First-principles data

When a P–H defect pair (P_{In}–H_{i}) in zinc-blende InP (charge +1, atom: P with 3 P at 2.26 Å, part of the defect) is calculated with DFT-r2SCAN, the ground-state Bader charge of P is 0.05 e and the Δq_Bader(P) relative to the pristine bulk is 0.87 e. When polar orthorhombic (Pca21) Hf0.5Zr0.5O2 with Sr on 6.25% of the cation sites and W on 6.25% of the cation sites (stress-free, one quasi-random Hf14Zr14Sr2W2O64 cell, single domain, axis 1 the long one and 3 along the polarization as counted from fluorite) is calculated with DFT-HSE06 (remark: not checked against measurements), the piezoelectric coefficient e33 is -1.83 C/m2, the piezoelectric coefficient e31 is -3.27 C/m2, the piezoelectric coefficient e32 is -2.00 C/m2, the piezoelectric coefficient e15 is -0.45 C/m2 and the piezoelectric coefficient e24 is 0.50 C/m2. When the oxidative reaction of CH3C(O)OOH with the Si–H bond of SiH2(SiH3)–H (a molecular model of silicon) in aqueous medium (3 additional explicit water molecules, 1 M etchant, single-step oxidation) is calculated with PBE0-D3(BJ)/SMD//B3LYP-D4 (remark: this method missed its lab check; the change with temperature is unreliable), the log10 of the pseudo-first-order Eyring rate constant per bond in s⁻¹ at 80 °C and 1 mol/L etchant is -6.8. We ran r2SCAN on HSE06 geometries on an Al–Ge defect pair (AlSi–GeSi) in 4H-SiC (4H polytype, charge 0, spin 1/2, on the hexagonal site of Si and the hexagonal site of Si, about C1 symmetry, nucleus: Ge with 4 C at 1.95 to 1.98 Å, part of the defect, 4.84 Å from the atom with the most spin) (remark: probably depends on the cell's size) and found that its CQ(⁷³Ge) is -11.8 MHz and its integrated spin magnetization in the atom's Voronoi volume is 0.006 electrons.